| Formula | Symmetry | Case | Method | Remark | Result |
|---|---|---|---|---|---|
| hydroxyl-covered (0001) face of alpha-Al2O3 bearing 15.3 bridged OH groups per square nanometre | - | N atom (in NH; bonded to H, and to O of the surface; donating an H bond to O) of reacted atomic N (turned into NH (with H from the slab, on O)), coverage 0.73 per nm² | PBEsol ΔSCF on r²SCAN+rVV10 geometries | its lab check passed, but had no case like this; other products may be lower; less sure, as electrons probably drifted into a level that the hole pulls down; about the mean of a spin-split line | core-level N 1s binding energy (from the vacuum level of the adsorbate-free surface, calibrated to one measured line) 403.54 eV |
| bare a-InGaZnO4 | - | one impact of a neutral 25 eV H atom, incident along the normal, aimed at a point 0.1 Å from the highest In atom, on a line that passes 1.69 Å from O at the top and 0.10 Å from In 1.2 Å below the top, slab at 0 K, depths below the host's highest atom, negative above it | r²SCAN molecular dynamics | the pseudopotentials make the closest collision's repulsion too high; one trajectory, not a mean; a learned potential made the glass | depth of the projectile (at 0.1 fs) -2.31 Å; depth of the projectile (at 1 fs) -1.68 Å; depth of the projectile (at 1.9 fs) -1.05 Å; depth of the projectile (at 2.9 fs) -0.42 Å; depth of the projectile (at 3.8 fs) 0.20 Å; depth of the projectile (at 4.4 fs) 0.37 Å |
| bimolecular gas-phase exchange TaI5 + SiH(CH3)3 → TaHI4 + SiI(CH3)3 | - | - | ωB97M-V//ωB97X-D3(BJ) | - | Eckart tunneling factor at the highest transition state (100 °C) 1; Eckart tunneling factor at the highest transition state (200 °C) 1; Eckart tunneling factor at the highest transition state (300 °C) 1; Eckart tunneling factor at the highest transition state (400 °C) 1 |
| surface step CH3OH* → CH3* + OH* on Mo (110) precovered by 2.3 (EtCp) per nm² | - | 1.75 nm² cell | harmonic transition-state theory on rev-vdW-DF2 | this method missed its lab check on clean surfaces' barriers | log10 of the forward rate constant in s⁻¹ (200 °C) 1.4; log10 of the forward rate constant in s⁻¹ (300 °C) 3.3; log10 of the forward rate constant in s⁻¹ (400 °C) 4.7; log10 of the backward rate constant in s⁻¹ (300 °C, per site at unit coverages) -13.0; log10 of the reaction probability per collision from the gas (300 °C, if the layer doesn't block it) -8.6 |
| F occupying the oxygen site in amorphous 1:3:6 In-Ga-Zn oxide | - | mean over sites | r²SCAN + transition-state theory | a learned potential made the glass; not checked against measurements; a lower hop is often missed; one hop doesn't show how mobile it is | log10 of the lowest-barrier hop's rate per second (charge +1, F moves to another place, at 100 °C) -4.9; log10 of the lowest-barrier hop's rate per second (charge +1, F moves to another place, at 250 °C) 0.2; log10 of the lowest-barrier hop's rate per second (charge +1, F moves to another place, at 400 °C) 3.0 |
| gaseous GeH2(vinyl) | - | name: dihydrido(vinyl)germanium | binary-encounter-Bethe (BEB) theory on G0W0 levels//ωB97X-D3(BJ) | not checked against measurements | total electron-impact ionization cross section at 10 eV 0.335 Å²; total electron-impact ionization cross section at 12 eV 0.849 Å²; total electron-impact ionization cross section at 15 eV 2.25 Å²; total electron-impact ionization cross section at 20 eV 4.57 Å²; total electron-impact ionization cross section at 30 eV 7.70 Å²; total electron-impact ionization cross section at 50 eV 9.76 Å² |
| Ti3SiC2 (titanium silicocarbide) | #194 | Y diffusion by exchange with a vacancy, on Si's site, paired with a vacancy of Si | RPBE on r²SCAN geometries | not checked against measurements | solute-vacancy binding energy (positive if they attract) -0.08 eV |
| rutile (titania) | - | W at the Ti position (W_Ti), net spin 1 μB at charge +1 and 2 μB at charge 0 | HISS | depends on the cell's size; such values missed their lab check | relaxation energy (charge +1, from the geometry of charge 0) 1.12 eV; Huang Rhys factor (charge +1, from the geometry of charge 0) 17; effective phonon energy (charge +1, along the +1/0 configuration coordinate) 59 meV; effective phonon energy (charge 0, along the +1/0 configuration coordinate) 56 meV |
| reaction 1/2 [RhCl(CO)2]2(g) + HCHO(g) → Rh(s) + 3 CO(g) + 1/2 H2(g) + HCl(g) | - | - | RPBE//rev-vdW-DF2 | this method missed its lab check, putting depositions too far uphill | reaction free energy with each gas at 1 bar (200 °C) -0.18 eV |
| an O vacancy near the interface of amorphous Al2O3 on SnO(001) | - | 0.8 Å into the amorphous Al2O3 from interface 2, at a site bonded to 2 Al | HSE06+D3(BJ) | one site in one model; shallow levels aren't counted | stable charge across the gap of SnO 0.00 e |
| reaction of Si(OCH3)4 with HBr to form SiBr(OCH3)3 and CH3OH in the gas phase | - | - | transition-state theory with Eckart tunneling on PW6B95-D3(BJ)//ωB97X-D3(BJ) | the same calculation in ωB97M-V missed its lab check on rates | log10 of the rate constant in cm³ molecule⁻¹ s⁻¹ (100 °C, high-pressure limit) -23.7; log10 of the rate constant in cm³ molecule⁻¹ s⁻¹ (200 °C, high-pressure limit) -21.6; log10 of the rate constant in cm³ molecule⁻¹ s⁻¹ (300 °C, high-pressure limit) -20.1; log10 of the rate constant in cm³ molecule⁻¹ s⁻¹ (400 °C, high-pressure limit) -19.1 |
| a-SiO2 with OH coverage of 4.1 nm⁻² | - | O atom (in C2H5OSb; bonded to C and Sb) of the adsorbed product of the step O-H* + O-Sb(OEt)2* → (O)2Sb(OEt)* + EtOH (earlier: Sb(OEt)3 binds at O-H and loses OEt as EtOH), coverage 0.69 per nm² | PBEsol ΔSCF on r²SCAN+rVV10 geometries | not checked against measurements; one small patch, and a learned potential made the glass; the surface is metastable, as it has a lower form; the product may have lower forms; less sure, as electrons probably drifted into a level that the hole pulls down | core-level O 1s binding-energy shift (relative to O bonded to C and Sb in gaseous Sb(OEt)3) 0.02 eV |
| ML MoS2:F (F in place of S, 2.9 per nm²) | - | recoil ejection of MoF from the surface, kick along the outward normal to the group MoF as a whole with ligands that it shared with its neighbours, which has 3 Mo-S, 2 Mo-F and 1 F-Mo bonds to the surface and whose Mo lies 1.51 Å below the highest atom, 1.40 nm² cell at 0 K, one trajectory after a recoil of 11.29 eV, the departing fragment being the kicked atoms with any ligands that hung on them, less any that have broken away | r²SCAN molecular dynamics | - | force pulling the departing fragment back (at 133.88 fs) 2.19 eV/Å; force pulling the departing fragment back (at 164.79 fs) -3.05 eV/Å; force pulling the departing fragment back (at 193.4 fs) 2.79 eV/Å; force pulling the departing fragment back (at 231.2 fs) -2.61 eV/Å; force pulling the departing fragment back (at 267.16 fs) 1.30 eV/Å |
| amorphous mixed oxide of indium, gallium and zinc in the atomic proportions 3:1:2 | - | In atom (bonded to 5 O and 1 H; to 6 O without the defect; 2.23 Å from the defect) at an O vacancy holding one H (charge -1; as H on metal; the missing O was bonded to 3 In and 1 Ga; nearest metals In at 2.0 Å, Ga at 2.1 Å, In at 2.2 Å, In at 2.2 Å and Zn at 3.3 Å) | r2SCAN meta-GGA | such values missed their lab check, which had only other elements; a learned potential made the glass; it may ionize in a larger cell; metals trap two of the electrons, and in HSE06 such forms are almost never as stable as charge +1 | quadrupole coupling C_Q of ¹¹⁵In 201 MHz; field-gradient asymmetry η 0.89 |
| clean GaAs(001)-c(4×4)α | - | reaction CCl4(g) → CCl3* + Cl* (dissociative adsorption; CCl3 goes to the As atom and Cl to the Ga atom) at the two atoms of one dimer (bare Ga and bare As), the dimer is the middle one of its block, 1.28 nm² cell | rev-vdW-DF2//r²SCAN+rVV10 | not checked against measurements | adsorption energy before reaction (negative if bound) -0.51 eV; reaction energy (from the separated reactants to the product) -1.64 eV |
| amorphous mixed oxide of indium, gallium and zinc in the atomic proportions 1:1:2 | - | O atom (bonded to 4 Zn; 3.84 Å from the defect) at an O vacancy with one H 2.1 Å away (charge -1; as H on metal; the missing O was bonded to 1 Ga and 3 Zn; the metals nearest to the vacant site are Ga at 1.5 Å, Zn at 1.7 Å, Zn at 1.8 Å, Zn at 2.0 Å and Zn at 3.3 Å) | r2SCAN meta-GGA | such values missed their lab check; a learned potential made the glass; it may ionize in a larger cell; metals trap two of the electrons, and in HSE06 such forms are almost never as stable as charge +1 | quadrupole coupling C_Q of ¹⁷O 2.71 MHz; field-gradient asymmetry η 0.76 |